Computed values

Formula, Space group, Method, Volume [Å³/atom]
Ir₂WTe₆, #15, r²SCAN+rVV10, 26.5